r2SCAN meta-GGA run on HfTi2NbSi4 [Pmmm, #47], -1.2% equibiaxial strain in (001) finished: d_max from Nb to its first coordination shell = 2.914 Å, strain perpendicular to the (001) plane = 1.129 %
r2SCAN meta-GGA run on NbW2Mo2 [Cm], +3.6% biaxial strain in the (001) plane finished: d_max from Nb to its first coordination shell = 2.873 Å, strain perpendicular to the (001) plane = -2.972 %
PBE+D3(BJ) run on NbWMo2S8 [Imm2], -1.5% biaxial strain in the (010) plane finished: d_max from Nb to its first coordination shell = 2.438 Å, strain perpendicular to the (010) plane = 0.409 %
DFT (PBEsol) run on Ti5NbN6 [C2/m, #12], -3% equibiaxial strain in (001) finished: d_max from Nb to its first coordination shell = 2.170 Å, strain perpendicular to the (001) plane = 2.027 %
DFT (PBEsol) run on K2SbNbO6 [Pmm2, #25], -1% equibiaxial strain in (100) finished: d_max from Nb to its first coordination shell = 2.055 Å, strain perpendicular to the (100) plane = 0.390 %
DFT (PBEsol) run on TaNb2V3N6 [Pm, #6], under uniaxial strain of -2% in the [010] direction finished: d_max from Nb to its first coordination shell = 2.233 Å, average transverse strain = 0.443 %
DFT (PBE) run on ordered Ta0.5Nb0.5P2 [Cm, #8], under uniaxial strain of +1.5% in the [100] direction finished: d_max from Nb to its first coordination shell = 2.651 Å, average transverse strain = -0.293 %
DFT (PBEsol) run on NbAsP [Cm, #8], P = 4 GPa finished: d_max from Nb to its first coordination shell = 3.272 Å, volumetric strain = -2.502 %
DFT (PBEsol) run on ordered Ta0.25Nb0.75S2 [P2/m, #10], +0.75% equibiaxial strain in (001) finished: d_max from Nb to its first coordination shell = 2.516 Å, strain perpendicular to the (001) plane = -0.751 %
DFT (PBEsol) run on HfZr2NbN4 [Cmmm] finished: d_max from Nb to its first coordination shell = 2.280 Å
DFT (PBEsol) run on ZrNbCrN3 [Imm2, #44], -2.25% equibiaxial strain in (001) finished: d_max from Nb to its first coordination shell = 2.268 Å, strain perpendicular to the (001) plane = 1.999 %
DFT (PBE) run on Ti2Nb5 [C2/m, #12], -2% equibiaxial strain in (001) finished: d_max from Nb to its first coordination shell = 3.395 Å, strain perpendicular to the (001) plane = 2.318 %
DFT (PBEsol) run on HfNbN2 [Imma], at 10 GPa finished: d_max from Nb to its first coordination shell = 2.213 Å, volumetric strain = -2.982 %
DFT (PBEsol) run on Ti5Nb2NiSi8 [Pm, #6], +2% equibiaxial strain in (001) finished: d_max from Nb to its first coordination shell = 2.761 Å, strain perpendicular to the (001) plane = -2.369 %
DFT (PBE) run on ordered Ta1.5Nb0.5O5 [Pmm2, #25], -1% equibiaxial strain in (100) finished: d_max from Nb to its first coordination shell = 2.079 Å, strain perpendicular to the (100) plane = 0.183 %
r2SCAN meta-GGA run on HfTa2NbO8 [Imm2] finished: d_max from Nb to its first coordination shell = 2.172 Å